Computed values

NbVSiN in R3m by PET-OMat-S (machine-learned potential) → lowest optical phonon frequency at Γ (imaginary shown as negative) 109.2 cm-1
ZnCdO₂ in P3m1, (0001) plane strained biaxially by +1.5% by DFT-LDA → lowest optical phonon frequency at Γ (imaginary shown as negative) 50.59 cm-1
AlIn₅P₂As₄ in Pm by PET-MAD-S 1.6 (machine-learned potential) → lowest optical phonon frequency at Γ (imaginary shown as negative) 43.94 cm-1
GaInCu₂O₄ in P2/m by GGA-PBEsol → lowest optical phonon frequency at Γ (imaginary shown as negative) 49.05 cm-1
SnSi₄C₅ in P3m1, (112̄0) in-plane biaxial strain of +1.5%, no out-of-plane cell relaxation by MACE-MPA-0+D3(BJ) (machine-learned potential) → lowest optical phonon frequency at Γ (imaginary shown as negative) 93.76 cm-1
HfNbSi4 in Amm2 by PET-OMat-S (machine-learned potential) → lowest optical phonon frequency at Γ (imaginary shown as negative) 112.2 cm-1
Nb₅HfN₆ in Cmmm by PET-OMAD-S (machine-learned potential) → lowest optical phonon frequency at Γ (imaginary shown as negative) -215.7 cm-1
AlAgRuNb in F4̄3m by PET-OMAD-S (machine-learned potential) → lowest optical phonon frequency at Γ (imaginary shown as negative) 98.72 cm-1
NiCoPt₂ in P2/m by EAM (force field) → lowest optical phonon frequency at Γ (imaginary shown as negative) 71.58 cm-1
WSTe in P3̄m1 by PBE+D3(BJ) → lowest optical phonon frequency at Γ (imaginary shown as negative) 27.88 cm-1
SnScY in I4/mmm by PET-OMat-S (machine-learned potential) → lowest optical phonon frequency at Γ (imaginary shown as negative) 76.21 cm-1
Al3PAs2 in Cmc21, +3% uniaxial strain along [010], other dimensions held by GGA-PBEsol → lowest optical phonon frequency at Γ (imaginary shown as negative) 75.79 cm-1, one-third of the trace of the high-frequency dielectric tensor 9.281, directionally averaged long-wavelength refractive index 3.046
NbHfN₂ in P4/mmm by GGA-PBE → lowest optical phonon frequency at Γ (imaginary shown as negative) 99.60 cm-1
cadmoselite (CdSe) by DFT-LDA → lowest optical phonon frequency at Γ (imaginary shown as negative) 29.82 cm-1
MoW in Cmmm, uniaxial strain ε = -0.8% along [001] by GGA-PBE → lowest optical phonon frequency at Γ (imaginary shown as negative) 140.7 cm-1
SnZrBa₂O₆ in Fm3̄m, under 5 GPa by GGA-PBE (remark: doubtful) → lowest optical phonon frequency at Γ (imaginary shown as negative) 11.33 cm-1
SnLi₂Pb in Fm3̄m by PET-OMat-S (machine-learned potential) → lowest optical phonon frequency at Γ (imaginary shown as negative) 16.75 cm-1
Sn₄Cu₄AsP₃ in P4̄3m by MACE-MPA-0 (machine-learned potential) → lowest optical phonon frequency at Γ (imaginary shown as negative) -75.88 cm-1
ZnMnOS in P3m1 by GGA-PBE → lowest optical phonon frequency at Γ (imaginary shown as negative) 76.62 cm-1
Ge₃Sn in P3̄m1 by GFN1-xTB (tight binding) → lowest optical phonon frequency at Γ (imaginary shown as negative) 28.49 cm-1
RuLaSi in P4/nmm, (001) plane strained biaxially by -3% by GGA-PBEsol → lowest optical phonon frequency at Γ (imaginary shown as negative) 100.8 cm-1
D03 Fe₃Si by r²SCAN (remark: doubtful) → lowest optical phonon frequency at Γ (imaginary shown as negative) 238.0 cm-1
Sn₂SSe in Pmn2₁ by DFT-LDA → lowest optical phonon frequency at Γ (imaginary shown as negative) 38.07 cm-1
WSiC₂ in P3m1 by SevenNet-l3i5 (machine-learned potential) → lowest optical phonon frequency at Γ (imaginary shown as negative) 41.88 cm-1